Calculated properties

1. am-InGaZnO$_4$, In atom (bonded to 5 O; 2.52 Å from the defect) at interstitial H (charge +1; as a hydroxyl; nearest metals In at 2.5 Å, Ga at 2.6 Å, Ga at 2.7 Å, Zn at 2.7 Å and In at 3.0 Å): r2SCAN (remark: not checked against measurements; a learned potential made the glass; without the cell's charged background, about 0.2 eV higher per unit of positive charge; with the core hole its sign may differ) In 1s BE shift (initial state only) vs. mean In BE of the defect-free film 0.31 eV, initial-state In 1s core-level binding energy shift relative to the same atom in the defect-free structure 0.48 eV
2. a-In–Ga–Zn–O with cation ratio In:Ga:Zn = 2:1:1, O atom (bonded to 4 In at 2.17 to 2.32 Å), quenched structure 3, no defects: r2SCAN with semicore states (remark: such values missed their lab check; a learned potential made the glass) NQCC C_Q for ¹⁷O -2.87 MHz
3. complex formed between AlH(CH$_3$)$_2$ and NH$_2$ prior to the gas-phase abstraction yielding AlH(CH$_2$)(CH$_3$) and NH$_3$, total electron spin 1/2: ωB97X-D3(BJ) entropy minus the summed entropies of the isolated reactants, all at 1 bar and 298 K -152.0 J/(mol K), Al–N bond length (additional bond between the reactants) 1.87 angstrom, Al-N Mayer bond order (extra bond between the reactants) 0.89, H–N bond length (additional bond between the reactants) 2.03 angstrom, H-N Mayer bond order (extra bond between the reactants) 0.22, net charge of the first reactant fragment from Hirshfeld population analysis 0.00 e
4. polar Pca2_1 Hf$_{0.5}$Zr$_{0.5}$O$_2$(001) slab between the (110) faces of two molybdenum electrodes shorted together, 8 cation planes thick, ordered alloy, bcc Mo strained to fit the film, abrupt single-domain model, polarization counted from cubic fluorite, with Nb in place of all the outermost cations and 1/2 O added for each outermost cation at its top interface, polarized toward the top interface, at the interface that the polarization points away from: r2SCAN+rVV10 (remark: not checked against measurements) vertical distance between the outermost film cations and the electrode's surface plane 2.79 angstrom, buckling of the first electrode layer 0.27 angstrom, Bader charge summed over the near half of the electrode, per interface area 3.07 e/nm², average Bader charge of the film's outermost O atoms -1.24 e, Δz$_{max}$ of the film's O beyond its outermost cations 1.48 angstrom
5. [Cu(H$_2$PO$_4$)(H$_2$O)$_5$]+ (solvent: water), octahedral, doublet, ligand bound by 1 phosphoryl O, protonated at phosphoryl O ×2; ligand, in any protonation state: phosphate: B3LYP-D4/C-PCM with no outer waters bond length from Cu to the ligand's phosphoryl O 1.967 Å, shortest Cu–O$_w$ bond distance 2.030 angstrom, maximum Cu–O(water) bond length 2.374 angstrom
6. clean W(110), reaction [C2H3O2]* + Mo(CO)6 → [C2H3O2]Mo(CO)5* + CO at a full inhibitor layer of acetic acid (bound by AcOH → C2H3O2* + ½ H2; 7.4 per nm²), less one molecule per cell,, at a gas pressure of 10 Pa, in a 1.48 nm² simulation cell: transition-state theory on rev-vdW-DF2//r2SCAN+rVV10 (remark: not checked against measurements; a lower path may exist; with estimated vibrations) E$_a$(from adsorbed state, 250 °C) in the Arrhenius rate law 2.01 eV, log10(k/s⁻¹) from the adsorbed state at 250 °C -9.3, log10 of the back-reaction rate constant in s⁻¹ at 250 °C 3.9, base-10 logarithm of the reactive sticking coefficient, 250 °C -23.9
7. gas-phase reaction Hf(CH3O)(MeCp)2(CH3) + C6H5OH → Hf(OC6H5)(CH3O)(MeCp)(CH3) + MeCpH, second reactant: a molecular model of a phenolic hydroxyl; surface modeled: an oxidised carbon mask, or a resist; MeCpH: 1-methylcyclopentadiene: PBE0-D3(BJ)//ωB97X-D3(BJ) (remark: not checked against measurements) ΔH$_{rxn}$ at 298 K -12.2 kJ mol⁻¹
8. bare Cu(111), Si atom (bonded to 3 H and C, and to 2 Cu of the surface) of intact adsorbed SiH3Me, coverage 1.14 per nm²: r2SCAN ΔSCF on r2SCAN+rVV10 geometries (remark: its lab check passed, but had no case like this) Si 2p3/2 core-electron binding energy (CEBE) from E$_F$ on a scale anchored to one measured line 100.17 eV
9. gaseous BiH⁻, doublet, anion of: bismuth monohydride: ωB97X-D3(BJ) Bi Hirshfeld charge -0.84 e, H Hirshfeld charge -0.16 e, Hirshfeld spin population on the Bi atom 0.98, Hirshfeld spin population on the H atom 0.02
10. cubic Y2O3 (space group Ia-3), K on Y's site, on the 8a site with 6 O neighbours at a mean 2.28 Å, in the growth that favours it most, with chemical potentials relative to the elements of -1.83 eV for K and -8.04 eV for Y: r2SCAN with HSE06 band edges (remark: not checked against measurements) formation energy (charge -2, Fermi level at VBM) 6.39 eV, formation energy for E$_F$ in the middle of the band gap 0.74 eV
11. gaseous SnO(OH), name: hydroxooxotin: ωB97M-V without VV10//ωB97X-D3(BJ) molecular dipole moment 1.69 D
12. bare Si(100), with buckled dimers (p(2×2)), surface Si atom (bonded to 3 Si, and to Cl of the adsorbate; 0.4 Å below the adsorbate-free surface's top heavy atom; one of 2 alike) beside intact adsorbed AlCl3, coverage 0.85 per nm²: r2SCAN ΔSCF on r2SCAN+rVV10 geometries (remark: its lab check passed, but had no case like this) Si 2p3/2 core ionization energy (relative to the vacuum level of the surface with no adsorbate, calibrated using one experimental peak) 105.11 eV, Si 2p3/2 CLS relative to the substrate component 0.86 eV, Si 2p3/2 initial-state shift vs. the substrate line 0.86 eV, relaxation contribution to the Si 2p3/2 chemical shift with respect to the substrate peak 0.00 eV
13. amorphous HfO2 between TiN(001) electrodes, O atom (bonded to 3 Hf at 2.07 to 2.18 Å; 4.1 Å into the amorphous HfO2 from the electrode's outer plane) in a stack: r2SCAN ΔSCF (remark: atoms' shifts narrowly missed their lab check; one small model of the interface; the stack has a lower, rebuilt form; the shift's zero is unsure by a few tenths of an eV) O 1s XPS chemical shift referenced to the average binding energy of amorphous HfO$_2$ sites 3 to 5.5 Å from the metal -0.21 eV
14. aqueous-phase scission of the silicon–germanium bond in Si(GeH$_3$)(OH)$_2$-GeH$_3$ (a molecular model for SiGe) by the HF$_2$⁻ ion, no further explicit waters, etchant at 1 mol/L, associative path: PBE0-D3(BJ)/SMD//B3LYP-D4 (remark: this method missed its lab check; with so few waters the separated reactants lie too high, so the etchant seems too reactive) free energy of the product complex with respect to the isolated reactants at 25 °C -74.6 kJ mol⁻¹
15. gas-phase dissociation Si(vinyl)F2⁻ → Si(vinyl)F + F⁻: ωB97M-V//ωB97X-D3(BJ) (remark: not checked against measurements) D(0 K) 3.42 eV
16. Rh (space group Fm-3m), Co on Rh's site at the 1/2⟨110⟩ 60° dislocation, Burgers vector 1/2⟨110⟩, line along ⟨110⟩, glide plane (111), one defect per 8.0 Å of line: PBEsol (remark: the same calculation in r2SCAN missed its lab check in other metals) binding energy to the dislocation (positive = attractive) 0.34 eV
17. Si diffusion into the Ta(110) surface, 1.6 Si atoms/nm², from its most stable site on the surface to that 2.15 to 4.3 Å deep: rev-vdW-DF2 + harmonic transition-state theory (remark: not checked against measurements; the saddle leads to a state with a displaced host atom) log₁₀ k (T = 200 °C, k in s⁻¹) -33.3, log₁₀ k (T = 300 °C, k in s⁻¹) -25.3, log₁₀ k (T = 400 °C, k in s⁻¹) -19.7
18. IrH(PF$_3$)$_4$(ads) → IrH(PF$_3$)$_3$(ads) + PF$_3$(ads) on Ir(111): RPBE//rev-vdW-DF2 (remark: no saddle, as the path falls straight to the products; further bonds break past the saddle; the reactant is unbound in this method, so this means little) activation energy along the proposed path, from the adsorbed reactant 1.04 eV
19. amorphous HfO2 with 6.7 OH per nm², Si atom (bonded to 4 F, and to 2 O of the surface) of intact adsorbed SiF4, coverage 0.84 per nm²: PBEsol ΔSCF on r2SCAN+rVV10 geometries (remark: not checked against measurements; one small patch, and a learned potential made the glass) Si 2p3/2 binding energy shift relative to Si bonded to 4 F in gas-phase SiF$_4$ -3.94 eV
20. 4H-silicon carbide, Co substituting for Si ($\mathrm{Co_{Si}}$), at a hexagonal (h) Si lattice site, total spin moment 3 μB in the 0 charge state and 4 μB in the -1 charge state, a metastable rather than ground state in the 0 charge state: DD-r2SCAN (remark: the spin is unsure; such values missed their lab check) ΔE$_{rel}$ at q = 0, initial geometry q = -1 0.28 eV, Huang–Rhys factor in charge state 0, starting from the geometry of charge state -1 4.1, effective phonon energy ħΩ in charge state 0, along the 0/-1 configuration coordinate 56 meV, ΔE$_{rel}$ at q = -1, initial geometry q = 0 0.31 eV, Huang–Rhys factor in charge state -1, starting from the geometry of charge state 0 4.4, effective phonon energy ħΩ in charge state -1, along the 0/-1 configuration coordinate 60 meV
21. tungstenite (tungsten disulphide) (space group P6$_3$/mmc, hexagonal), Al substituting for W ($\mathrm{Al_{W}}$): HSE06 shortest Al–S bond length, q = 0 2.39 angstrom, Al displacement from the ideal lattice site, charge state 0 0.04 angstrom, shortest Al–S bond length, q = -1 2.38 angstrom, Al displacement from the ideal lattice site, charge state -1 0.02 angstrom, shortest Al–S bond length, q = -2 2.37 angstrom, Al displacement from the ideal lattice site, charge state -2 0.03 angstrom
22. amorphous SiO$_2$ with one OH group per six Si atoms (Si$_{36}$O$_{75}$H$_6$ model), one H2 molecule, bottleneck aperture in one simulation box, ringed by 10 Si and 10 O atoms, centered 1.65 Å from the closest atom of the empty glass, 2.01 Å H-to-H closest contact: PBE0-D3(BJ) on r2SCAN+rVV10 geometries (remark: not checked against measurements; the glass is a bond-switching model) activation energy for permeation, from the gas phase to the top of the easiest path through the glass 0.40 eV, percolation barrier for diffusion through the glass, measured from the deepest site 0.54 eV
23. bare bixbyite In2O3(111), reaction In* + Al(CH3)3(g) → [1 Al in In's place]* + In(CH3)3(g) at a top In atom (originally bonded to 5 O), 1.78 nm² cell: HSE06-D3(BJ)//r2SCAN+rVV10 (remark: not checked against measurements) reaction energy of the conversion -1.54 eV
24. B4 zinc(II) oxide, N substituting for O ($\mathrm{N_{O}}$), charge +2, spin 1/2, about Cs symmetry, nucleus: Zn with 3 O at 1.95 to 1.96 Å and 1 N at 2.13 Å, 2.13 Å from the atom with the most spin, mean of 2 alike: PBEsol on HSE06 geometries (remark: this charge is never the stable one; the isotropic part lacks core polarization) isotropic part of the zinc-67 hyperfine coupling 29.0 MHz, ⁶⁷Zn dipolar hyperfine coupling T (A∥ = a$_{iso}$ + 2T) 5.26 MHz